First-principles data

1. free pair of neutral lithium and bismuth atoms, lowest-energy electronic solution found, interaction potential in units of the bare nucleus–nucleus Coulomb energy: scalar-relativistic r2SCAN (remark: not checked against measurements) screening function (0.125 Å apart) 0.354, screening function (0.15 Å apart) 0.302, screening function (0.2 Å apart) 0.224, screening function (0.25 Å apart) 0.175, screening function (0.3 Å apart) 0.139, screening function (0.35 Å apart) 0.112
2. reaction Ru(C2H5)Cp(CO)2* → Ru(C2H5)Cp(CO)* + CO* on Ru(0001) precovered with 7.5 H per nm², periodic surface cell of 1.59 square nanometres: harmonic transition-state theory on RPBE//rev-vdW-DF2 (remark: may be too fast, as any rise to the separated fragments isn't counted) log10 of the forward rate constant in s⁻¹ (200 °C) 13.0, log10 of the forward rate constant in s⁻¹ (300 °C) 13.1, log10 of the forward rate constant in s⁻¹ (400 °C) 13.1, log10 of the reaction probability per collision from the gas (300 °C, if the layer doesn't block it) -6.4
3. a-InGaO (In:Ga = 1:5), Ga atom (with a share of the trapped electrons; neighbours O at 1.86, 1.88 and 1.91 Å; nearest metal Ga at 2.43 Å; 3.22 Å from the defect) at an O vacancy holding one H (charge -1; as H on metal; the missing O was bonded to 3 Ga; nearest metals Ga at 1.9 Å, Ga at 2.0 Å, Ga at 2.6 Å, Ga at 3.2 Å and Ga at 3.4 Å): HSE06 on r2SCAN geometries (remark: such values missed their lab check; a learned potential made the glass; metals trap two of the electrons, and in HSE06 such forms are almost never as stable as charge +1; the sign means little, as η is near 1) quadrupole coupling C_Q of ⁷¹Ga -26.4 MHz, field-gradient asymmetry η 0.97
4. Be-doped GaAs (F-43m, 6.9×10²⁰ cm⁻³, 3.12% of Ga sites substituted), periodic dopants in charge state q = 0, undoped lattice parameters from r2SCAN, w/o SOC: HSE06 on r2SCAN geometries (remark: not checked against measurements) Fermi level below the valence band edge (undoped host with as many holes in rigid bands) 0.228 eV, density of states at the Fermi level (undoped host with as many holes in rigid bands) 4.7e+21 per eV per cm³
5. one Sn atom on suspended graphene with a hexa-vacancy comprising one hexagonal ring: r2SCAN+rVV10 (remark: not checked against measurements; the atom falls into the opening, which then holds it; leaving the opening costs more) barrier to pass through the sheet from where it lands 0.00 eV
6. wurtzite AlN with Y on 16.7% of the cation sites, (0001) film at -1% biaxial strain, one quasi-random Al40Y8N48 cell, lowest unconstrained path found for polarization reversal in 48 formula units: r2SCAN+rVV10 (remark: not checked against measurements) switching barrier 64.1 meV per formula unit
7. zinc-blende GaAs [F-43m, no. 216], H-on-As substitution, charge state +2, H relaxed off-center: HSE06 hybrid DFT distance from H to Ga (the nearest Ga among the neighbors of H and of its starting site) 1.61 Å, distance from H to Ga (the 2nd to 4th nearest Ga among the neighbors of H and of its starting site) 3.24 Å
8. gas-phase reaction cyclo[C(CH3)(SiH3)CHCHCHCH] → MeCp + SiH3: PBE0-D3(BJ) reaction enthalpy at 298 K 262.5 kJ/mol, reaction entropy at 298 K and 1 bar 182 J/(mol K)
9. clean Si(001)-2×1 with rebonded SB steps, reaction AsH2C(CH3)3(g) → AsHC(CH3)3* + H* (dissociative adsorption) at the two atoms of the upper terrace's last dimer (bare Si and bare Si), 4.73 nm² cell: r2SCAN+rVV10 (remark: a bare dimer is flat rather than buckled in some state; the steps were kept buckled, though a level form with spins is lower in some methods) As-Si distance at the transition state (a bond that the reaction forms) 2.39 Å, H-Si distance at the transition state (a bond that the reaction forms) 2.17 Å, As-H distance at the transition state (a bond that the reaction breaks) 1.63 Å, lower bound on the transition state's imaginary frequency 751 cm-1
10. aqueous equilibrium [Cu(H2O)4]⁺ + C10H12N2O8⁴⁻ ⇌ [Cu(C10H12N2O8)(H2O)]³⁻ + 3 H2O, ligand, in any protonation state: ethylenediaminetetraacetate: PBE0-D3(BJ)/SMD//B3LYP-D4 with 12 explicit outer waters (remark: the same calculation in ωB97M-V/SMD missed its lab check; the method's mean absolute error on like measurements is 2.2 log units) log10 of the binding constant at 25 °C 18.7
11. monoclinic HfO2 [P21/c], Te on O's site, on the O site with 3 Hf neighbours at a mean 2.08 Å, net spin 0 μB at charge 0 and 1 μB at charge -1: HISS mass-weighted displacement ΔQ between the charge states (0/-1) 2.69 amu^½ Å, largest displacement of an atom between the charge states (0/-1) 0.19 Å
12. an isolated pair of neutral He and Ta atoms, lowest electronic state found, head-on collision, by centre-of-mass energy: scalar-relativistic LDA (remark: not checked against measurements; lacks spin-orbit coupling, which matters here) distance of closest approach (at 1 eV) 1.567 Å, distance of closest approach (at 3 eV) 1.373 Å, distance of closest approach (at 10 eV) 1.143 Å, distance of closest approach (at 30 eV) 0.912 Å, distance of closest approach (at 100 eV) 0.662 Å
13. amorphous indium zinc oxide (1:5 In:Zn) with one O replaced by N, at an O site with original bond lengths of 1.96, 1.98 and 2.00 Å (Zn–O) and 2.23 Å (In–O): HSE06 hybrid DFT (remark: a learned potential made the glass; not checked against measurements, and a related check on crystals missed; the RPA puts such levels lower in energy; one site in one model) transition level below conduction band (+1/-1) 0.75 eV
14. cubic Sc2O3 [Ia-3, no. 206], Cu-on-Sc substitution, Wyckoff 8a site with 6 O neighbours, mean distance 2.12 Å, chemical potentials set to the elemental phases: rev-vdW-DF2 with HSE06 band edges (remark: not checked against measurements) formation energy with Fermi level in mid gap 8.12 eV, most stable charge with Fermi level in mid gap -1 e
15. the first intermediate in the aqueous cleavage of the Si-Ge bond of SiHF2-GeH3 (a cluster model of SiGe) by OH⁻, 3 further explicit waters, etchant at 1 mol/L, associative path; at this point: adduct: B3LYP-D4/C-PCM Si-Ge distance (bond to the leaving group) 2.403 Å, Si-O distance (new bond) 1.699 Å, angle between the new bond and the bond to the leaving group 119 degrees
16. the Σ17 (334)[1-10] symmetric tilt grain boundary in bcc Mo: LAK + Landauer transport (remark: the same calculation in r2SCAN missed its lab check) specific resistance 0.797 fΩ m², mean electron reflection probability 48.1 %, Landauer conductance per area 0.6029 ×10¹⁵ S/m²
17. wurtzite ZnO with 25% Mg on the cation sublattice, the Mg atoms occupying only every other basal plane, fully relaxed Zn36Mg12O48 supercell: r2SCAN meta-GGA (remark: the same calculation in r2SCAN+rVV10 missed its lab check) optical permittivity perpendicular to c 3.80, optical permittivity along c 3.83
18. gaseous Ca(allyl), name: (allyl)calcium: ωB97M-V//ωB97X-D3(BJ) change in the cation's energy on relaxing from the neutral's geometry -0.08 eV, change in the anion's energy on relaxing from the neutral's geometry -0.09 eV
19. reduced-density amorphous InGaZnO4 (ρ = 5.53 g cm⁻³), In atom (bonded to 5 O at 2.07 to 2.18 Å), pristine, quenched model 7: HSE06 on r2SCAN geometries (remark: such values missed their lab check, which had only other elements; a learned potential made the glass) quadrupole coupling C_Q of ¹¹⁵In 301 MHz
20. a-GaZnO (Ga:Zn = 1:2), O atom (bonded to 2 Ga and 1 Zn; 2.38 Å from the defect) at an O vacancy (charge +2; the missing O was bonded to 4 Zn; nearest metals Zn at 2.2 Å, Zn at 2.6 Å, Zn at 3.0 Å, Ga at 3.1 Å and Zn at 3.2 Å): HSE06 on r2SCAN geometries (remark: such values missed their lab check; a learned potential made the glass) quadrupole coupling C_Q of ¹⁷O 4.28 MHz
21. the third transition state in the aqueous cleavage of the Si-N bond of Si(NH2)2F-NHSiH3 (a cluster model of silicon nitride) by acid hydrolysis with H3O⁺, 3 further explicit waters, etchant at 1 mol/L, associative path; at this point: 2 H transfers: B3LYP-D4/C-PCM Si-N distance (bond to the leaving group) 1.726 Å, magnitude of the imaginary frequency 630 cm-1
22. amorphous SiO2 with 4.1 OH per nm², reaction [C2H3O2]* + MoCl5 → Cl* + [C2H3O2]MoCl4 at a full inhibitor layer of acetic acid (bound by AcOH + OH* → C2H3O2* + H2O; 3.4 per nm²), 1.45 nm² cell, gas at 10 Pa: transition-state theory on HSE06-D3(BJ)//r2SCAN+rVV10 (remark: not checked against measurements; one patch of a glass that a learned potential made; the slab has a lower form; with estimated vibrations) Arrhenius activation energy of desorption of the gaseous product (400 °C) 0.85 eV, log10 of the rate constant of desorption of the gaseous product in s⁻¹ (400 °C) 12.1
23. amorphous In-Zn oxide (In:Zn = 1:2), O atom (bonded to 2 In and 2 Zn; 3.81 Å from the defect) at an O vacancy (charge 0; the missing O was bonded to 2 In and 2 Zn; nearest metals In at 1.5 Å, Zn at 1.9 Å, In at 2.6 Å, Zn at 3.0 Å and Zn at 3.0 Å): r2SCAN meta-GGA (remark: not checked against measurements; a learned potential made the glass; with the core hole its sign may differ) initial-state O 1s binding-energy shift (relative to its element's mean in the defect-free film) 0.02 eV, initial-state O 1s binding-energy shift (relative to the same atom without the defect) -0.08 eV
24. gaseous WCl3(OH)3: PBE0-D3(BJ) shortest W-Cl distance (centre to ligand) 2.289 Å, longest W-Cl distance (centre to ligand) 2.388 Å, W-O distance (centre to ligand) 1.852 Å, intrinsic atomic orbital charge on the central W 1.79 e, Bader charge on the central W 2.99 e
25. surface reaction CH3CH(CH3)O_ads → CH3C(CH3)O_ads + H_ads on single-crystal Ir(111): RPBE//rev-vdW-DF2 activation barrier from the adsorbed reactant 0.20 eV
26. parallel bilayer of InSe in AbbA AbbA stacking, out-of-plane pressure of 1 GPa, stacking labeled bottom to top, anions in uppercase: HSE06-D3(BJ) on r2SCAN+rVV10 geometries (remark: not checked against measurements; sensitive to the layer spacing, which this method didn't relax) energy (enthalpy) relative to AbbA BccB stacking 201.25 meV per unit cell
27. 4H-SiC [P63mc, no. 186], Ta interstitial, energetically preferred configuration in each charge state: DD-r2SCAN (remark: not checked against measurements) transition level above valence band (+3/+2) 1.13 eV, pressure coefficient of the transition level's height above the valence band (+3/+2) 0 meV/GPa, pressure coefficient of the transition level's depth below the conduction band (+3/+2) 3 meV/GPa
28. H3O⁺-assisted cleavage of the Si–O bond by HF in water for the Si(OH)2F-OSiH3 cluster model of SiO2, associative mechanism, 3 additional explicit waters, preformed etchant complex at 1 mol/L: r2SCAN-D4/SMD//B3LYP-D4 (remark: this method missed its lab check; the change with temperature is unreliable) log10 of the Eyring rate per bond in s⁻¹ (80 °C, 1 mol/L of preassociated etchant) 3.4
29. gaseous PdO(OH), name: hydroxooxopalladium: PBE0-D3(BJ)//ωB97X-D3(BJ) (remark: not checked against measurements) vertical ionization energy 10.05 eV, adiabatic ionization energy 9.99 eV, vertical electron affinity 2.52 eV, adiabatic electron affinity 2.59 eV, anion vertical detachment energy 2.67 eV
30. Ba-doped tetragonal (P42/nmc) HfO2 with Ba on 3.12% of cation sites and compensating vacancies on 1.56% of O sites, Hf31BaO63 SQS supercell, one configuration, matched to the polar phase's (001) plane at 0% biaxial strain, own lowest-energy orientation: r2SCAN+rVV10 (remark: the tetragonal cell is distorted, and is tetragonal only on average) volume per cation site 33.61 Å³, mean in-plane stress (positive if tensile) 1.0 GPa
31. (111) SrTiO3/CaHfO3 perovskite SL, 3 and 1 cation planes in turn, stress-free, space group R3: GGA-PBEsol (remark: not checked against measurements) lowest zone-center optical phonon (40-atom cell, no LO-TO splitting) 75 cm-1, highest zone-center optical phonon (40-atom cell, no LO-TO splitting) 837 cm-1
32. SiPh(OMe)3 adsorbed on β-Si3N4(0001) with 6.0 F and 6.0 NH per nm², coverage 0.67 × 10¹⁴ cm⁻², molecular state: rev-vdW-DF2//r2SCAN+rVV10 (remark: not checked against measurements) adsorption energy (negative if bound) -0.67 eV